crystal & space group & system & theory & remark & result \\
\hline
Ni/Si-terminated NiSi(111) with adsorbed CH3N(CH3)CH2CHCH2 & - & - & detailed balance with unit sticking on rev-vdW-DF2 & this method missed its lab check on binding energies & log10 of the desorption rate constant in s⁻¹ (200 °C) -4.3; log10 of the desorption rate constant in s⁻¹ (300 °C) -0.1; log10 of the desorption rate constant in s⁻¹ (400 °C) 2.9 \\
gas-phase reaction BMe2(OEt) → BMe2 + OEt & - & - & a collision-limit estimate on r2SCAN-D4//PBE0-D3(BJ) & not checked against measurements & log10 of an upper bound on the high-pressure rate constant in s⁻¹ (200 °C) -38.4; log10 of an upper bound on the high-pressure rate constant in s⁻¹ (300 °C) -28.2; log10 of an upper bound on the high-pressure rate constant in s⁻¹ (400 °C) -21.0 \\
cubic BAs & F-43m & C(i) center, net charge +1, 1 unpaired e⁻, 1E20 defects/cc, free-carrier scattering omitted & r2SCAN + T-matrix and Boltzmann transport & this method missed its lab check on dopants that give free carriers; leaves out scattering by the defect's spin or reorientation & lattice thermal conductivity at 200 K 206 W/(m K); lattice thermal conductivity at 400 K 135 W/(m K); lattice thermal conductivity at 600 K 107 W/(m K) \\
underdense amorphous InGaZnO4 of density 5.53 g/cm³ & - & O atom (neighbours Ga at 1.80 Å (which has 4 O), Zn at 2.06 Å (4 O), In at 2.17 Å (6 O)), quenched, defect-free, sample ID 1, 1 eV broadening applied, energy calibrant: measured ZnO peak & LAK with a full core hole on r2SCAN geometries & such values missed their lab check; a learned potential made the glass & onset of the O K-edge absorption (where the cross-section reaches 0.25 Mb) 531.40 eV; centroid of the O K-edge absorption (over 528 to 548 eV) 538.18 eV; peak energy of the O K-edge absorption (1st of 2 peaks) 534.5 eV; peak energy of the O K-edge absorption (2nd of 2 peaks) 541.2 eV \\
orthorhombic LuNiC2 & Amm2 & - & HSE06 hybrid DFT & not checked against measurements; the lattice has imaginary phonons at 295 K in one or more functionals & ballistic conductance per area (across the (111) plane) 0.429 ×10¹⁵ S/m²; ballistic conductance per area (mean over all planes) 0.346 ×10¹⁵ S/m² \\
a shorted capacitor of wurtzite AlN (0001) between VN(001) electrodes & - & 8 cation planes thick, rock-salt VN strained to fit the film, abrupt single-domain model, at the interface that the polarization points away from & r2SCAN+rVV10 & not checked against measurements; the electrode is strained by up to 7.3%; an electrode reconstructed & areal density of contacts from the film's N to the electrode's V 17.2 per nm²; shortest length of contacts from the film's N to the electrode's V 1.99 Å; mean length of contacts from the film's N to the electrode's V 2.20 Å; areal density of contacts from the film's Al to the electrode's V 29.2 per nm²; shortest length of contacts from the film's Al to the electrode's V 2.68 Å; mean length of contacts from the film's Al to the electrode's V 3.01 Å \\
B at the coincidence interface of Mo(110) with N-terminated WC-type TaN(0001) & - & one solute atom per 1.05 nm², matched at 15:14 surface cells, rotated by 0.4°, TaN strained by 1.4% and -0.7% & r2SCAN meta-GGA & this method missed its lab check; an idealized interface, with no sites tried inside the TaN; the fracture surfaces are metastable & Rice-Wang change in the work of separation per solute atom (negative if embrittling) (solute on the Mo fracture surface) -0.76 eV; change in the work of separation per area (solute on the Mo fracture surface) -0.12 J/m² \\
H adsorbed on clean Cu(111), coverage 6.1 nm⁻² & - & reaction 1/2 H2(g) → H(surface), 0.66 nm² supercell & rev-vdW-DF2//r2SCAN+rVV10 & r2SCAN+rVV10 missed its lab check & mean reaction energy (from zero up to this coverage) -0.21 eV; mean reaction energy (from 4.6 per nm² up to this coverage) -0.23 eV \\